According to r²SCAN+SOC, a neutral vacant La site (site 2 of 2) in monoclinic La6P5S (#12) (36-atom supercell, referenced to the pure elements) (remark: doubtful: it includes the strain energy of another functional's geometry) has an E_f of 5.6 eV.
According to LDA, a neutral Ga-on-In antisite in InGaAl2N4 (C2/m) (32-atom cell, from the pure elements) (remark: doubtful: it includes the strain energy of another functional's geometry) has an E_f of -0.9 eV.
At the rVV10 level, a neutral vacant Br site (3-fold site) in monoclinic Sc2Br2Cl (#12) (30-atom supercell, referenced to the pure elements) shows an E_f of 3.9 eV.
At the r²SCAN+SOC level, a neutral vacant Zn site in tetragonal MgLaZnIn2 (#119) (25-atom supercell, referenced to the pure elements) (remark: doubtful: it includes the strain energy of another functional's geometry) shows an E_f of 1.5 eV.
According to rVV10, a neutral Sn-on-Pt antisite (next to 3 S and 3 Se) in monoclinic SnPt3S3Se5 (#6) (24-atom supercell, referenced to the pure elements) has an E_f of 0.1 eV.
According to PET-OMat-S+D3(BJ) (machine-learned potential), a neutral vacant Hf site in trigonal HfZr2SnSe8 (#164) (48-atom supercell, referenced to the pure elements) (remark: doubtful: the cell, or its vacuum, may be too small for this result) has an E_f of 6.5 eV.
According to HSE, a neutral vacant In site in orthorhombic Zr3InN (#63) (30-atom supercell, referenced to the pure elements) (remark: doubtful: it includes the strain energy of another functional's geometry) has an E_f of 3.1 eV.
According to TM, a neutral At-on-Zn antisite in ZnAt2 (I-42d) (30-atom cell, Zn-rich) (remark: doubtful: it includes the strain energy of another functional's geometry) has an E_f of 3.1 eV.
At the LDA level, a neutral Ni-on-Al antisite (site 4 of 4) in Rh2Ni5Al7 (P2/m) (28-atom cell, from the pure elements) (remark: doubtful: it includes the strain energy of another functional's geometry) shows an E_f of 1.7 eV.
According to TM, a neutral vacant Sr site (site 3 of 3) in triclinic Sr3Ga3N5 (#2) (44-atom supercell, referenced to the pure elements) (remark: doubtful: it includes the strain energy of another functional's geometry) has an E_f of 5.0 eV.
According to GGA-PBEsol, a neutral vacant Mn site in orthorhombic MnWO4 (#63) (36-atom supercell, referenced to the pure elements) (remark: not the ground state) has an E_f of 1.2 eV.
At the r²SCAN level, a neutral vacant Pd site (site 1 of 4) in tetragonal Pd9Cu2Zn (#123) (48-atom supercell, referenced to the pure elements) shows an E_f of 1.1 eV.
At the optPBE-vdW level, a neutral O interstitial in Y2Ni2O7 (Fd-3m) (44-atom cell, from the pure elements) (remark: doubtful: it includes the strain energy of another functional's geometry) shows an E_f of 2.2 eV.
At the GGA-PBEsol level, a neutral vacant Pt site (4-fold site) in tetragonal La2Pt3AgGe4 (#115) (30-atom supercell, referenced to the pure elements) shows an E_f of 1.9 eV.
At the GGA-PBEsol level, a neutral Zr vacancy in ScZr3N (Pm-3m) (35-atom cell, from the pure elements) shows an E_f of 3.4 eV.
At the optB88-vdW level, a neutral vacant Te site (site 4 of 4) in trigonal Hf2NbSe2Te4 (#156) (36-atom supercell, referenced to the pure elements) (remark: doubtful: it includes the strain energy of another functional's geometry) shows an E_f of 3.0 eV.